Computed values

Crystal & Space group & Theory & Remark & Result \\
\hline
Sr$_4$AsSbBr$_2$ & No. 10 & DFT (PBEsol) & doubtful & static dielectric constant 15 \\
Pb$_4$CdSSe$_4$ & No. 119 & DFT (PBEsol) & - & volume 36 Å³/atom \\
Hg2Cu3S3Te2 & R3m & r2SCAN meta-GGA & - & formation energy -0.1 eV/atom \\
Al$_3$TaTi$_2$ & No. 10 & optB88-vdW & - & volume 16 Å³/atom \\